ωB97X-D3(BJ) predicts that the gas-phase reaction Nb(NH2)3F2 + NH3 → Nb(NH2)4F + HF has a Nb-N distance (new bond in the first product) of 1.99 Å, a Nb-N Mayer bond order (new bond in the first product) of 1.09, a Hirshfeld charge on the Nb in the first product of 0.91 e, a H-F distance (new bond in the second product) of 0.93 Å and a H-F Mayer bond order (new bond in the second product) of 0.97.